Computed values

PBE gives the (100) surface of In5As3Sb2 (Imm2) (4.5 Å film) a VBM depth below vacuum of 4.97 eV.
MACE-MPA-0 (machine-learned potential) gives ordered Sn0.2Ge0.8 (Imm2, no. 44) a B0 of 61 GPa.
LDA predicts that beta-Si3N4(0001) surface (P6_3/m, no. 176) (7.3 Å slab) has an electron affinity (EA) of 4.19 eV. When Si3N4 (amorphous) is measured, the electron affinity is 2 eV.
LDA predicts that the (11-20) surface of Y2Ni2BiSb (R3m) (8.9 Å film) has an electron affinity (EA) of 3.38 eV.